## ordered In$_{0.2}$Al$_{0.8}$P$_{0.8}$As$_{0.2}$ (R3m), (11-20) surface, 4.0 Å thick
HLE16 results
ionization energy: 7.12 eV

## LaHfSbO$_{6}$ (P312), (11-20) surface, 8.1 Å thick
HSE06 results
ionization energy: 7.74 eV

## ScSb$_{5}$Se$_{6}$Te$_{3}$ (Cm), nanosheet, 2-layer stack
TM results
remark: doubtful
ionization energy: 4.06 eV

## In4GaAs3Sb2 (R3m), (11-20) surface, 8.7 Å film
HSE12+SOC results
ionization energy: 5.16 eV

## Zn$_{2}$Ge$_{3}$O$_{8}$ (C2/m), (100) surface, 9.6 Å thick
r²SCAN results
ionization energy: 6.68 eV

## Pb6S5Te (P2/m), (110) surface, 11.0 Å film
PBEsol results
ionization energy: 4.89 eV

## GaB$_{2}$P$_{3}$ (Imm2), (100) surface, 8.4 Å thick
r²SCAN results
ionization energy: 5.68 eV

## Rb$_{2}$PdBr$_{4}$Cl$_{2}$ (I4/mmm), (101) surface, 5.9 Å thick
PBEsol results
ionization energy: 6.14 eV